We ran DFT (r2SCAN) on the 119Sn Mössbauer parameters of CaGaInSn (Pmmm) and found that its Sn IS vs. CaSnO$_{3}$ or SnO$_{2}$ is 2.34 mm/s, its ΔE$_{Q}$(Sn) is -1.23 mm/s, its electric field gradient (EFG) V$_{zz}$ at tin nuclei is 14.6 ×10²¹ V/m² and its quadrupole asymmetry parameter for tin is 0.24.

When the 119Sn Mössbauer parameters of BSn$_{3}$Ti$_{5}$ (P6$_{3}$/mcm) is calculated with DFT (r2SCAN), the Sn IS vs. CaSnO$_{3}$ or SnO$_{2}$ is 1.73 mm/s, the ΔE$_{Q}$(Sn) is 1.36 mm/s, the electric field gradient (EFG) V$_{zz}$ at tin nuclei is -15.4 ×10²¹ V/m² and the quadrupole asymmetry parameter for tin is 0.60.

We ran r²SCAN+rVV10 on the 119Sn Mössbauer parameters of BiCsSe$_{4}$Sn (P2$_{1}$/m) and found that its Sn IS vs. CaSnO$_{3}$ or SnO$_{2}$ is 1.50 mm/s, its ΔE$_{Q}$(Sn) is 0.50 mm/s, its electric field gradient (EFG) V$_{zz}$ at tin nuclei is -5.47 ×10²¹ V/m² and its quadrupole asymmetry parameter for tin is 0.84.

We ran DFT (r2SCAN) on the 119Sn Mössbauer parameters of NiO$_{6}$Sm$_{2}$Sn (P2$_{1}$/c) and found that its Sn IS vs. CaSnO$_{3}$ or SnO$_{2}$ is 0.19 mm/s, its ΔE$_{Q}$(Sn) is 0.21 mm/s, its electric field gradient (EFG) V$_{zz}$ at tin nuclei is -2.29 ×10²¹ V/m² and its quadrupole asymmetry parameter for tin is 0.75.

We ran DFT (r2SCAN) on the 119Sn Mössbauer parameters of GaIrSnSr (R3m) and found that its Sn IS vs. CaSnO$_{3}$ or SnO$_{2}$ is 1.86 mm/s, its ΔE$_{Q}$(Sn) is -0.28 mm/s, its electric field gradient (EFG) V$_{zz}$ at tin nuclei is 3.34 ×10²¹ V/m² and its quadrupole asymmetry parameter for tin is 0.00.

We ran DFT (r2SCAN) on the 119Sn Mössbauer parameters of F$_{7}$ScSn (P2$_{1}$/c) and found that its Sn IS vs. CaSnO$_{3}$ or SnO$_{2}$ is -0.40 mm/s, its ΔE$_{Q}$(Sn) is 0.29 mm/s, its electric field gradient (EFG) V$_{zz}$ at tin nuclei is -3.33 ×10²¹ V/m² and its quadrupole asymmetry parameter for tin is 0.59.

We ran r²SCAN+rVV10 on the 119Sn Mössbauer parameters of In$_{2}$Sb$_{4}$SnZn (I$\bar{4}$2m) and found that its Sn IS vs. CaSnO$_{3}$ or SnO$_{2}$ is 1.97 mm/s, its ΔE$_{Q}$(Sn) is -0.08 mm/s, its electric field gradient (EFG) V$_{zz}$ at tin nuclei is 0.94 ×10²¹ V/m² and its quadrupole asymmetry parameter for tin is 0.00.

When the 119Sn Mössbauer parameters of Ba$_{2}$InPt$_{4}$Sn (P$\bar{3}$m1) is calculated with DFT (r2SCAN), the Sn IS vs. CaSnO$_{3}$ or SnO$_{2}$ is 1.47 mm/s, the ΔE$_{Q}$(Sn) is -1.16 mm/s, the electric field gradient (EFG) V$_{zz}$ at tin nuclei is 14.0 ×10²¹ V/m² and the quadrupole asymmetry parameter for tin is 0.00.

When the 119Sn Mössbauer parameters of GeSn$_{3}$Zr$_{5}$ (P6$_{3}$/mcm) is calculated with DFT (r2SCAN), the Sn IS vs. CaSnO$_{3}$ or SnO$_{2}$ is 1.70 mm/s, the ΔE$_{Q}$(Sn) is 0.91 mm/s, the electric field gradient (EFG) V$_{zz}$ at tin nuclei is -10.0 ×10²¹ V/m² and the quadrupole asymmetry parameter for tin is 0.80.

When the 119Sn Mössbauer parameters of Ba$_{4}$I$_{4}$Sn (C2/m) is calculated with r²SCAN+rVV10, the Sn IS vs. CaSnO$_{3}$ or SnO$_{2}$ is 1.95 mm/s, the ΔE$_{Q}$(Sn) is -0.26 mm/s, the electric field gradient (EFG) V$_{zz}$ at tin nuclei is 3.03 ×10²¹ V/m² and the quadrupole asymmetry parameter for tin is 0.37.

We ran r²SCAN+rVV10 on the 119Sn Mössbauer parameters of Cl$_{6}$Cs$_{2}$HgSn (Fm$\bar{3}$m) and found that its Sn IS vs. CaSnO$_{3}$ or SnO$_{2}$ is 4.05 mm/s and its ΔE$_{Q}$(Sn) is 0.00 mm/s.

We ran DFT (r2SCAN) on the 119Sn Mössbauer parameters of Au$_{6}$SnY (C2/m) and found that its Sn IS vs. CaSnO$_{3}$ or SnO$_{2}$ is 2.26 mm/s, its ΔE$_{Q}$(Sn) is 0.50 mm/s, its electric field gradient (EFG) V$_{zz}$ at tin nuclei is 5.30 ×10²¹ V/m² and its quadrupole asymmetry parameter for tin is 0.98.

When the 119Sn Mössbauer parameters of Na$_{2}$NpO$_{6}$Sn (P2$_{1}$/c) is calculated with DFT (r2SCAN), the Sn IS vs. CaSnO$_{3}$ or SnO$_{2}$ is 0.10 mm/s, the ΔE$_{Q}$(Sn) is -0.11 mm/s, the electric field gradient (EFG) V$_{zz}$ at tin nuclei is 1.22 ×10²¹ V/m² and the quadrupole asymmetry parameter for tin is 0.92.

When the 119Sn Mössbauer parameters of AsRh$_{2}$Sn (P2$_{1}$/m) is calculated with DFT (r2SCAN), the Sn IS vs. CaSnO$_{3}$ or SnO$_{2}$ is 1.74 mm/s, the ΔE$_{Q}$(Sn) is 0.65 mm/s, the electric field gradient (EFG) V$_{zz}$ at tin nuclei is -7.45 ×10²¹ V/m² and the quadrupole asymmetry parameter for tin is 0.54.

We ran r²SCAN+rVV10 on the 119Sn Mössbauer spectrum of YInSn2Br8 (P2/m) and found that its Sn IS vs. CaSnO$_{3}$ or SnO$_{2}$ is 4.19 mm/s, its ΔE$_{Q}$(Sn) is 0.35 mm/s, its electric field gradient (EFG) V$_{zz}$ at tin nuclei is -4.14 ×10²¹ V/m² and its quadrupole asymmetry parameter for tin is 0.30.

When the 119Sn Mössbauer parameters of ordered LaCu$_{2}$Sn$_{0.5}$Ge$_{1.5}$ (P$\bar{4}$m2) is calculated with DFT (r2SCAN), the Sn IS vs. CaSnO$_{3}$ or SnO$_{2}$ is 1.92 mm/s, the ΔE$_{Q}$(Sn) is 1.73 mm/s, the electric field gradient (EFG) V$_{zz}$ at tin nuclei is -20.8 ×10²¹ V/m² and the quadrupole asymmetry parameter for tin is 0.00.

When the 119Sn Mössbauer parameters of ordered ZrSn$_{0.5}$Si$_{0.5}$Te (P$\bar{4}$m2) is calculated with DFT (r2SCAN), the Sn IS vs. CaSnO$_{3}$ or SnO$_{2}$ is 1.77 mm/s, the ΔE$_{Q}$(Sn) is 1.88 mm/s, the electric field gradient (EFG) V$_{zz}$ at tin nuclei is -22.6 ×10²¹ V/m² and the quadrupole asymmetry parameter for tin is 0.00.

We ran DFT (r2SCAN) on the 119Sn Mössbauer parameters of Fe$_{2}$O$_{6}$SnTl (P1) and found that its Sn IS vs. CaSnO$_{3}$ or SnO$_{2}$ is 0.33 mm/s, its ΔE$_{Q}$(Sn) is -0.32 mm/s, its electric field gradient (EFG) V$_{zz}$ at tin nuclei is 3.74 ×10²¹ V/m² and its quadrupole asymmetry parameter for tin is 0.49.

We ran DFT (r2SCAN) on the 119Sn Mössbauer parameters of Mg$_{2}$NiSn$_{2}$ (I4$_{1}$/amd) and found that its Sn IS vs. CaSnO$_{3}$ or SnO$_{2}$ is 2.13 mm/s, its ΔE$_{Q}$(Sn) is 1.49 mm/s, its electric field gradient (EFG) V$_{zz}$ at tin nuclei is -17.9 ×10²¹ V/m² and its quadrupole asymmetry parameter for tin is 0.13.

When the 119Sn Mössbauer parameters of NdPtSn (Pnma) is calculated with DFT (r2SCAN), the Sn IS vs. CaSnO$_{3}$ or SnO$_{2}$ is 1.67 mm/s, the ΔE$_{Q}$(Sn) is -0.71 mm/s, the electric field gradient (EFG) V$_{zz}$ at tin nuclei is 8.59 ×10²¹ V/m² and the quadrupole asymmetry parameter for tin is 0.12.

When the 119Sn Mössbauer spectrum of Cu2PdSnSe4 (I-42m) is calculated with DFT (r2SCAN), the Sn IS vs. CaSnO$_{3}$ or SnO$_{2}$ is 2.13 mm/s, the ΔE$_{Q}$(Sn) is 0.25 mm/s, the electric field gradient (EFG) V$_{zz}$ at tin nuclei is -3.00 ×10²¹ V/m² and the quadrupole asymmetry parameter for tin is 0.00.

When the 119Sn Mössbauer parameters of Nb$_{6}$SnW (Pm$\bar{3}$) is calculated with DFT (r2SCAN), the Sn IS vs. CaSnO$_{3}$ or SnO$_{2}$ is 1.45 mm/s and the ΔE$_{Q}$(Sn) is 0.00 mm/s.

We ran r²SCAN+rVV10 on the 119Sn Mössbauer parameters of AgBr$_{6}$InSn (P4$_{2}$nm) and found that its Sn IS vs. CaSnO$_{3}$ or SnO$_{2}$ is 4.17 mm/s, its ΔE$_{Q}$(Sn) is 0.16 mm/s, its electric field gradient (EFG) V$_{zz}$ at tin nuclei is -1.90 ×10²¹ V/m² and its quadrupole asymmetry parameter for tin is 0.21.

When the 119Sn Mössbauer spectrum of Ba2TiSnO6 (Fm-3m) is calculated with DFT (r2SCAN), the Sn IS vs. CaSnO$_{3}$ or SnO$_{2}$ is 0.09 mm/s and the ΔE$_{Q}$(Sn) is 0.00 mm/s.

We ran DFT (r2SCAN) on the 119Sn Mössbauer parameters of magnesium metastannate (MgSnO$_{3}$) (Pnma) and found that its Sn IS vs. CaSnO$_{3}$ or SnO$_{2}$ is 0.08 mm/s, its ΔE$_{Q}$(Sn) is -0.56 mm/s, its electric field gradient (EFG) V$_{zz}$ at tin nuclei is 6.75 ×10²¹ V/m² and its quadrupole asymmetry parameter for tin is 0.23.

When the 119Sn Mössbauer parameters of PtSbSn (P2/m) is calculated with DFT (r2SCAN), the Sn IS vs. CaSnO$_{3}$ or SnO$_{2}$ is 2.18 mm/s, the ΔE$_{Q}$(Sn) is 0.71 mm/s, the electric field gradient (EFG) V$_{zz}$ at tin nuclei is -8.60 ×10²¹ V/m² and the quadrupole asymmetry parameter for tin is 0.07.

When the 119Sn Mössbauer spectrum of Sr2AlSn (P21/m) is calculated with DFT (r2SCAN), the Sn IS vs. CaSnO$_{3}$ or SnO$_{2}$ is 1.87 mm/s, the ΔE$_{Q}$(Sn) is -0.22 mm/s, the electric field gradient (EFG) V$_{zz}$ at tin nuclei is 2.43 ×10²¹ V/m² and the quadrupole asymmetry parameter for tin is 0.65.

When the 119Sn Mössbauer parameters of Br$_{5}$ClCs$_{2}$Sn (I4mm) is calculated with r²SCAN+rVV10, the Sn IS vs. CaSnO$_{3}$ or SnO$_{2}$ is 0.98 mm/s, the ΔE$_{Q}$(Sn) is -0.02 mm/s, the electric field gradient (EFG) V$_{zz}$ at tin nuclei is 0.25 ×10²¹ V/m² and the quadrupole asymmetry parameter for tin is 0.00.

When the 119Sn Mössbauer spectrum of Na2NpSnS4 (P2/m) is calculated with DFT (r2SCAN), the Sn IS vs. CaSnO$_{3}$ or SnO$_{2}$ is 3.90 mm/s, the ΔE$_{Q}$(Sn) is -0.12 mm/s, the electric field gradient (EFG) V$_{zz}$ at tin nuclei is 1.34 ×10²¹ V/m² and the quadrupole asymmetry parameter for tin is 0.59.

When the 119Sn Mössbauer parameters of CH$_{3}$Cl$_{3}$Sn (Pnma) is calculated with r²SCAN+rVV10, the Sn IS vs. CaSnO$_{3}$ or SnO$_{2}$ is 1.33 mm/s, the ΔE$_{Q}$(Sn) is 2.21 mm/s, the electric field gradient (EFG) V$_{zz}$ at tin nuclei is -26.5 ×10²¹ V/m² and the quadrupole asymmetry parameter for tin is 0.18.

When the 119Sn Mössbauer parameters of AgBiSe$_{4}$Sn (Imma) is calculated with r²SCAN+rVV10, the Sn IS vs. CaSnO$_{3}$ or SnO$_{2}$ is 1.51 mm/s, the ΔE$_{Q}$(Sn) is 0.46 mm/s, the electric field gradient (EFG) V$_{zz}$ at tin nuclei is -5.47 ×10²¹ V/m² and the quadrupole asymmetry parameter for tin is 0.29.

When the 119Sn Mössbauer parameters of Au$_{3}$In$_{2}$Sn (Immm) is calculated with DFT (r2SCAN), the Sn IS vs. CaSnO$_{3}$ or SnO$_{2}$ is 2.38 mm/s, the ΔE$_{Q}$(Sn) is 0.25 mm/s, the electric field gradient (EFG) V$_{zz}$ at tin nuclei is -2.67 ×10²¹ V/m² and the quadrupole asymmetry parameter for tin is 0.91.